DFT results

crystal	case	method	shortest bond from adsorbate Ir to surface Ir [Å]	shortest bond from adsorbate O to surface Ir [Å]	shortest bond from adsorbate C to surface Ir [Å]	longest Ir-O bond length within the adsorbate [Å]	longest O-C bond length within the adsorbate [Å]	longest C-C bond length within the adsorbate [Å]
IrO(hfac)/Ir(211)	hfac: hexafluoroacetylacetonate	rev-vdW-DF2	2.59	1.93	2.18	2.22	1.35	1.55